PBEsol run on GeMg₂Se₃ (P-3m1, No. 164), (11-20) surface, 7.9 Å film finished: surface energy = 0.6 J/m²
rev-vdW-DF2 run on 4H-germanium, (0001) surface, 20.0 Å film, hydrogen-capped (remark: doubtful: it includes the strain energy of another functional's geometry) finished: surface energy relative to the bulk and H2 molecules = 0.468 J/m²
r²SCAN run on Sr₃SeTe₂ (P-6m2, No. 187), neutral vacant Se site, 24-atom cell finished: mean outward shift of the defect site's first shell of neighbours = 0.025 Å, largest shift of a host atom = 0.025 Å
r²SCAN run on ZrTi₂ (P-6m2, No. 187), (11-20) surface, 7.0 Å film finished: mean distance to the nearest neighbour = 2.761 Å, distance between the film's outermost nuclei = 4.827 Å, shortest distance between two atoms = 2.606 Å